Computed values

With PBE0-D3(BJ), we obtain for gaseous [GaMe]2 a shortest Ga-C distance, centre to ligand of 1.999 angstrom, a longest Ga–C coordination distance at the Ga center of 2.492 angstrom, an intrinsic atomic orbital charge on the central Ga of 0.15 e, a central-atom Ga charge from Bader charge analysis of 0.41 e and a M···M distance (M = central atom) of 2.600 angstrom.
Calculations on gaseous GaEt3(OH2) with PBE0-D3(BJ) yield a shortest Ga-C distance, centre to ligand of 1.976 angstrom, a longest Ga–C coordination distance at the Ga center of 1.989 angstrom, a Ga-O bond length (central atom to ligand) of 2.265 angstrom, an intrinsic atomic orbital charge on the central Ga of 0.83 e and a central-atom Ga charge from Bader charge analysis of 1.35 e.
With ωB97X-D3(BJ), we obtain for gaseous GaMe2(hfac)⁺ (doublet, cation of: (hexafluoroacetylacetonato)dimethylgallium) a distance from the Ga centre to the nearest ligand C atom of 1.934 angstrom, a maximum centre-to-ligand Ga–C distance of 2.263 angstrom, a gallium–oxygen distance (centre to ligand) of 1.876 angstrom, a ∠C–Ga–C of 105 °, a minimum bond angle θ(C–Ga–O) of 99 ° and a largest ∠C–Ga–O of 127 °.
Calculations on gaseous Ga(dmp)3 (dmp: 3-dimethylaminopropyl) with PBE0-D3(BJ) yield a shortest Ga-C distance, centre to ligand of 1.996 angstrom, a longest Ga–C coordination distance at the Ga center of 2.006 angstrom, a shortest Ga-N distance, centre to ligand of 2.384 angstrom, a longest Ga–N coordination distance at the Ga center of 4.819 angstrom, an intrinsic atomic orbital charge on the central Ga of 0.70 e and a central-atom Ga charge from Bader charge analysis of 1.35 e.
With PBE0-D3(BJ), we obtain for gaseous GaMe3(CO) a shortest Ga-C distance, centre to ligand of 1.974 angstrom, a longest Ga–C coordination distance at the Ga center of 2.413 angstrom, an intrinsic atomic orbital charge on the central Ga of 0.79 e and a central-atom Ga charge from Bader charge analysis of 1.33 e.
With ωB97X-D3(BJ), we obtain for gaseous GaMe(nBu) (name: butyl(methyl)gallium) a distance from the Ga centre to the nearest ligand C atom of 1.996 angstrom, a maximum centre-to-ligand Ga–C distance of 2.002 angstrom and a ∠C–Ga–C of 119 °.
Calculations on gaseous GaMe(OMe)2⁺ (doublet, rearranged, cation of: dimethoxo(methyl)gallium) with ωB97X-D3(BJ) yield a smallest Ga–C separation of 1.912 angstrom and a smallest Ga–O separation of 1.756 angstrom.
Calculations on gaseous GaMe3(SMe2)⁻ (doublet, in loosely held pieces, anion of: (dimethyl sulfide)trimethylgallium) with ωB97X-D3(BJ) yield a smallest Ga–C separation of 2.023 angstrom and a r(Ga-S) of 2.346 angstrom.
Calculations on gaseous GaMe2(CH2SiMe3)⁻ (doublet, anion of: dimethyl(trimethylsilylmethyl)gallium) with ωB97X-D3(BJ) (remark: the ion is at best metastable) yield a distance from the Ga centre to the nearest ligand C atom of 2.036 angstrom, a maximum centre-to-ligand Ga–C distance of 2.055 angstrom, a smallest C–Ga–C bond angle of 109 ° and a max. bond angle C-Ga-C of 114 °.
Calculations on gaseous GaMe(iPr)⁺ (singlet, cation of: isopropyl(methyl)gallium) with ωB97X-D3(BJ) yield a distance from the Ga centre to the nearest ligand C atom of 1.912 angstrom, a maximum centre-to-ligand Ga–C distance of 1.936 angstrom and a ∠C–Ga–C of 179 °.
With ωB97X-D3(BJ), we obtain for gaseous Ga(EtCp)Me⁻ (singlet, rearranged, anion of: (ethylcyclopentadienyl)(methyl)gallium) a smallest Ga–C separation of 2.112 angstrom.
With PBE0-D3(BJ), we obtain for gaseous Ga(allyl)Me2 a shortest Ga-C distance, centre to ligand of 1.960 angstrom, a longest Ga–C coordination distance at the Ga center of 3.221 angstrom, an intrinsic atomic orbital charge on the central Ga of 0.92 e and a central-atom Ga charge from Bader charge analysis of 1.31 e.